Simulation summary

Q: What does DFT-PBEsol give for tetragonal InZnHfSc (No. 99)?
A: The resistivity at 300 K is 50 μΩ cm.

Q: What does GW (G0W0@HSE06) give for hexagonal LiKSe (No. 187)?
A: The calculated smallest direct gap is 4.263 eV.